Calculated properties

Crystal  Symmetry  System  Theory  Remark  Result
MoRu<sub>2</sub>Pt<sub>2</sub>Al<sub>4</sub>  No. 156  -  DFT (PBEsol)  doubtful: the average over energy may be far from the value at the Fermi level itself, and can even change the other way  density of states within about 0.2 eV of the Fermi level 0.707 states/eV per atom
CsCl-type IrAl  -  -1% uniaxial strain along [111]  DFT (r2SCAN)  doubtful  density of states within about 0.2 eV of the Fermi level 0.212 states/eV per atom
MoCo<sub>2</sub>  No. 227  -  DFT (LDA)  -  density of states within about 0.2 eV of the Fermi level 1.843 states/eV per atom; largest spin moment on one atom 0.001 μB
IrCu  No. 123  -  WC  -  density of states within about 0.2 eV of the Fermi level 1.483 states/eV per atom; mean Fermi velocity 3.526 10⁵ m/s
rock-salt lanthanum antimonide  -  +2% biaxial strain in the (001) plane  vdW-DF2  doubtful  density of states within about 0.2 eV of the Fermi level 0.085 states/eV per atom
W<sub>6</sub>PdZn  No. 123  -2.4% uniaxial strain along [110]  DFT (PBE)  -  density of states within about 0.2 eV of the Fermi level 0.632 states/eV per atom; energy relative to the unstrained cell 5.330 meV/atom; uniaxial stress, positive in tension -4.162 GPa
Hf<sub>3</sub>CoPd<sub>2</sub>Ge<sub>3</sub>  No. 38  -  DFT (r2SCAN)  -  density of states within about 0.2 eV of the Fermi level 0.555 states/eV per atom
copper(II) oxide (CuO)  No. 131  +1.5% uniaxial strain along [001]  DFT (PBE)  -  density of states within about 0.2 eV of the Fermi level 0.575 states/eV per atom; mean Fermi velocity 2.863 10⁵ m/s; energy relative to the unstrained cell 1.752 meV/atom; uniaxial stress, positive in tension 3.388 GPa